{"compound": "B5Cr2Ir3", "space_group": "Imm2", "system": "Vac_Ir[0] (4-fold site), 50-atom cell", "method": "r2SCAN", "electronic density of states near the Fermi level (within about 0.4 eV) [states/eV per atom]": 0.499}
{"compound": "PdV5", "space_group": "C2/m", "system": "(100) surface plane, 17.7 Å film", "method": "HSE06", "computed energy gap [eV]": 0.00}
{"compound": "BeCrLa3S7", "space_group": "P63", "system": "Vac_S[0] (site 3 of 3), 24-atom cell", "method": "PBEsol+DMFT", "remark": "not the ground state", "largest screened d-shell local moment in the paramagnetic phase [μB]": 3.912, "maximum instantaneous local moment of a d shell [μB]": 4.022}
{"compound": "CaAuGa", "space_group": "C2/m", "method": "r2SCAN", "electronic density of states near the Fermi level (within about 0.2 eV) [states/eV per atom]": 0.434}
{"compound": "In4Ga4As3Sb5", "space_group": "Cm", "method": "PBEsol", "ΔH_f [eV atom⁻¹]": -0.13}
{"compound": "Al3Cu8Ru", "space_group": "P3m1", "system": "Vac_Cu[0] (site 6 of 8), 36-atom cell, from the pure elements", "method": "PBEsol", "defect formation enthalpy ΔH_f [eV]": 0.42}
{"compound": "FePt2", "space_group": "P63/mmc", "system": "(11-20) surface plane, 8.6 Å film", "method": "HSEsol", "remark": "doubtful", "spin polarization near E_F [%]": -27.57}
{"compound": "PdPt3Sb4Sr2", "space_group": "P-4m2", "system": "Pd_Sb[0] (site 3 of 3), 30-atom cell, from the pure elements", "method": "PBEsol", "defect formation enthalpy ΔH_f [eV]": 1.88}
{"compound": "NiCO5", "space_group": "P1", "system": "sheet, 1 layer", "method": "r2SCAN+rVV10", "remark": "doubtful: the run may have ended in a false, metastable or unconverged electronic or spin state", "total magnetic moment per atom [μB per atom]": 0.29}
{"compound": "Ca5Zn3", "space_group": "Fmmm", "system": "Ni_Zn (8-fold site), 1 in 12", "method": "LDA", "electronic density of states near the Fermi level (within about 0.4 eV) [states/eV per atom]": 0.880}
{"compound": "LaSc5Zn4", "space_group": "P4/mmm", "system": "(110) surface, 7.0 Å film", "method": "PBEsol", "computed energy gap [eV]": 0.00}
{"compound": "BaPo2Sr", "space_group": "P4/mmm", "method": "HSE06", "computed energy gap [eV]": 2.14}
{"compound": "InAl3P2As2", "space_group": "Cm", "method": "PET-MAD-S 1.6 (machine-learned potential)", "bulk modulus K [GPa]": 69}
{"compound": "Al4AsIn2N5", "space_group": "P3m1", "system": "Zn_In (site 1 of 2), 1 in 6", "method": "r2SCAN+SOC", "computed ε(lowest unoccupied) − ε(highest occupied) [eV]": 0.000}
{"compound": "FLa2NSe", "space_group": "C2/m", "system": "(110) surface plane, 11.4 Å film", "method": "PBEsol", "electron affinity [eV]": 2.65}
{"compound": "La4PdAg3", "space_group": "Pmm2", "system": "neutral Ag vacancy (site 3 of 3), 32-atom cell", "method": "PBEsol", "electronic density of states near the Fermi level (within about 0.4 eV) [states/eV per atom]": 1.056}
{"compound": "Cd4HgSSe4", "space_group": "Imm2", "system": "neutral Se vacancy (site 3 of 4), 30-atom cell, from the pure elements", "method": "HSE06", "remark": "doubtful: it includes the strain energy of another functional's geometry", "defect formation enthalpy ΔH_f [eV]": 2.98}
{"compound": "MoWFe6Si4", "space_group": "I4/mmm", "method": "PBEsol", "remark": "doubtful: two programs disagree under PBEsol", "589 nm refractive index": 3.800, "extinction coefficient k at 589 nm": 3.437, "extinction coefficient k at 193 nm": 2.032}
{"compound": "In2LaPd", "space_group": "Cmcm", "system": "(001) surface plane, 18.7 Å film", "method": "mBEEF", "electronic density of states near the Fermi level (within about 0.2 eV) [states/eV per atom]": 0.570}
{"compound": "FeGeO3 clinopyroxene", "space_group": "C2/c", "system": "(001) surface, 7.5 Å film", "method": "r2SCAN", "largest local spin magnetic moment μ_spin [μB]": 3.541}
{"compound": "AgBiF4", "space_group": "P4/mmm", "system": "(101) surface plane, 13.0 Å film", "method": "HSE06", "ionization potential (IP) [eV]": 7.71}
{"compound": "N4Sc3Ti", "space_group": "Cmmm", "method": "HISS", "electronic density of states near the Fermi level (within about 0.4 eV) [states/eV per atom]": 0.155}
{"compound": "Al3Ba2Ge4Mg", "space_group": "P-4m2", "method": "MS-PBEl", "electronic density of states near the Fermi level (within about 0.4 eV) [states/eV per atom]": 0.279}
{"compound": "Co3CuNb2", "space_group": "Ama2", "system": "(010) surface plane, 8.2 Å film", "method": "HSE06", "computed energy gap [eV]": 0.00}
{"compound": "Fe2Ni5Pt4", "space_group": "C2/m", "system": "Vac_Pt[0] (next to 1 Fe, 7 Ni and 4 Pt), 33-atom cell", "method": "PBEsol", "electronic density of states near the Fermi level (within about 0.4 eV) [states/eV per atom]": 1.104, "spin polarization near E_F [%]": -38.29, "cell spin magnetic moment [μB]": 30.51, "largest local spin magnetic moment μ_spin [μB]": 3.024}
{"compound": "Nb2O8RuW", "space_group": "Cmmm", "system": "(010) surface plane, 10.3 Å film", "method": "r2SCAN", "electronic density of states near the Fermi level (within about 0.2 eV) [states/eV per atom]": 0.510}
{"compound": "Cu2V", "space_group": "I4/mmm", "method": "r2SCAN", "a-axis length [Å]": 2.518, "lattice parameter c [Å]": 11.37, "volumetric mass density [g/cm³]": 8.201, "mean nearest-neighbour (NN) spacing [Å]": 2.518, "shortest interatomic contact [Å]": 2.518}
{"compound": "RuRhZnSn", "space_group": "F-43m", "system": "(110) surface, 4.4 Å film", "method": "r2SCAN+rVV10", "computed energy gap [eV]": 0.00}
{"compound": "MgLa2Sn9", "space_group": "P4/mmm", "system": "As substituting for Sn (site 3 of 4), 1 in 18", "method": "r2SCAN+D3(BJ)", "electronic density of states near the Fermi level (within about 0.4 eV) [states/eV per atom]": 0.488}
{"compound": "AuCu3Pd4", "space_group": "P4/mmm", "system": "Zn_Cu (site 2 of 3), 1 in 12", "method": "vdW-DF-C09", "remark": "doubtful: it includes the strain energy of another functional's geometry", "energy of substitution [eV]": -1.15}
{"compound": "BiSbSc2Te6", "system": "P_Te (site 1 of 6) in a sheet, 1 in 12", "method": "r2SCAN", "a-axis length [Å]": 4.253, "b lattice parameter [Å]": 7.370, "thickness d from the bottommost to the topmost atom [Å]": 7.192, "average nearest-neighbor distance at the 3-coordinate dopant site [Å]": 2.596, "relative change in area per atom [%]": -0.400}
{"compound": "Ni9W4", "space_group": "R-3m", "method": "PET-OMat-S (machine-learned potential)", "C44 [GPa]": 76.91, "ν (Hill average)": 0.328, "polycrystalline longitudinal sound velocity [km s⁻¹]": 5.345, "transverse sound velocity v_t of the polycrystalline aggregate [km s⁻¹]": 2.702, "Debye temperature from elastic wave velocities [K]": 391.6}